Simulation summary

Calculations on a freestanding ZrO2 membrane with (011) faces and 8 cation layers, derived from the polar oIII polymorph (Pca2_1) (bulk P along [001], HF surface density of 3 per 38 Å² on each of the two faces) with r2SCAN on r2SCAN+rVV10 geometries (remark: not checked against measurements) yield an energy of the crystal that it was cut from relative to the bulk monoclinic (P21/c) phase of 50.0 meV per cation. With LDA on r2SCAN+rVV10 geometries, we obtain for a t-HfO2 (100) slab in vacuum (P42/nmc, 8 cation layers) (Miller indices refer to a 3.6 × 3.6 × 5.2 Å cell, 2 O per 37 Å² cell on each surface replaced by 2 F each) (remark: not checked against measurements) an energy of the crystal that it was cut from relative to the bulk monoclinic (P21/c) phase of 114.6 meV per cation.